DFT results

LaPdGaAl [R3m], (11-20) surface, 8.5 Å film by LDA => average DOS within approximately ±0.2 eV of the Fermi level 0.814 states/eV per atom
HPbOI [Pnma], (010) surface, 4.2 Å film by PBEsol => electron affinity (EA) 2.78 eV
Al2PtRhLa [P4/nmm], (100) face, 8.7 Å thick by r2SCAN => average DOS within approximately ±0.2 eV of the Fermi level 0.658 states/eV per atom
Zr3S2Se3Te, neutral selenium on the zirconium site (Se_Zr) (next to 1 S, 4 Se and 1 Te) in a sheet, 27-atom supercell, elemental reference states by PBEsol => defect formation enthalpy ΔH_f 4.74 eV
Fe2CoNi4 [R3m], (11-20) surface, 4.9 Å film by MEAM (force field) => γ_surf 2.11 J m⁻²
CdBa2S3 [Pnma], strontium dopant on a barium site (Sr_Ba) (10-fold site), substitution level 1/16 by PBEsol => substitution energy E_sub 0.23 eV
Sn2HfS3Se3 [R3], freestanding sheet, 3-layer by optPBE-vdW (remark: doubtful) => ionization energy 5.93 eV
Al8Cu3Co3 [P-1], neutral copper on the aluminum site (Cu_Al) (site 1 of 4), 28-atom supercell, elemental reference states by PBEsol (remark: doubtful: it relaxed to a cell whose proportions differ from the given one's by over 8%) => defect formation enthalpy ΔH_f 1.18 eV
YLaP2 [R-3m], (11-20) face, 10.2 Å thick by r2SCAN => γ_surf 1.45 J m⁻²
orthorhombic AgCNS, gold dopant on a silver site (Au_Ag), substitution level 1/8 by r2SCAN (remark: doubtful) => length of lattice vector b 11.13 angstrom, c lattice constant 4.082 angstrom
AlCo2Ge2 [P-3m1] by v2-sregTM => average DOS within approximately ±0.2 eV of the Fermi level 0.384 states/eV per atom
Sn4Ir4Ca3 [I-43m] by PBEsol => mean atomic volume 23.0 Å^3/atom
BiAuAs [P213] by r2SCAN => average DOS within approximately ±0.4 eV of the Fermi level 0.417 states/eV per atom
MnTe2S6 [C2/m], freestanding sheet, 2-layer by HSE06 => electron affinity (EA) 5.71 eV
Sn2Zn2Eu [P4/nmm], (100) face, 9.1 Å thick by HSE06 (remark: doubtful: it includes the strain energy of another functional's geometry) => γ_surf 0.58 J m⁻²
Rh5Sc2P2 [P4/mmm], neutral scandium interstitial (Sc_i), 36-atom supercell, elemental reference states by HSE06 (remark: doubtful: it includes the strain energy of another functional's geometry) => defect formation enthalpy ΔH_f 3.72 eV